{"formula": "CdSnAsP", "sg": "C2", "case": "C2 order with 67% unlike pairs", "xc": "r2SCAN meta-GGA", "energy relative to the I212121 ordering [meV/atom]": 0.000}